{"formula": "gold containing dissolved rhenium", "xc": "r2SCAN meta-GGA", "SFE slope dγ_SF/dc [mJ/m² per at.%]": 4.826, "SFE of the solute-free matrix [mJ/m²]": 32.428, "ΔV per solute atom [Å³]": -1.558}
{"formula": "ruthenium containing dissolved aluminum", "xc": "r2SCAN meta-GGA", "SFE slope dγ_SF/dc [mJ/m² per at.%]": -33.702, "SFE of the solute-free matrix [mJ/m²]": 702.062, "ΔV per solute atom [Å³]": 0.662}
{"formula": "Cr in Ti", "xc": "r2SCAN meta-GGA", "SFE slope dγ_SF/dc [mJ/m² per at.%]": -11.167, "SFE of the solute-free matrix [mJ/m²]": 349.498, "ΔV per solute atom [Å³]": -1.999}
{"formula": "ruthenium containing dissolved cadmium", "xc": "r2SCAN meta-GGA", "SFE slope dγ_SF/dc [mJ/m² per at.%]": -46.977, "SFE of the solute-free matrix [mJ/m²]": 702.062, "ΔV per solute atom [Å³]": 4.972}
{"formula": "copper containing dissolved calcium", "xc": "r2SCAN meta-GGA", "SFE slope dγ_SF/dc [mJ/m² per at.%]": -4.322, "SFE of the solute-free matrix [mJ/m²]": 51.074, "ΔV per solute atom [Å³]": 14.247}
{"formula": "Tc in Ru", "xc": "r2SCAN meta-GGA", "SFE slope dγ_SF/dc [mJ/m² per at.%]": 0.334, "SFE of the solute-free matrix [mJ/m²]": 702.062, "ΔV per solute atom [Å³]": 0.577}
{"formula": "silver containing dissolved nickel", "xc": "r2SCAN meta-GGA", "SFE slope dγ_SF/dc [mJ/m² per at.%]": 1.784, "SFE of the solute-free matrix [mJ/m²]": 18.212, "ΔV per solute atom [Å³]": -7.258}
{"formula": "copper containing dissolved mercury", "xc": "r2SCAN meta-GGA", "SFE slope dγ_SF/dc [mJ/m² per at.%]": -2.886, "SFE of the solute-free matrix [mJ/m²]": 51.074, "ΔV per solute atom [Å³]": 9.758}
{"formula": "copper containing dissolved palladium", "xc": "r2SCAN meta-GGA", "SFE slope dγ_SF/dc [mJ/m² per at.%]": 0.920, "SFE of the solute-free matrix [mJ/m²]": 51.074, "ΔV per solute atom [Å³]": 4.031}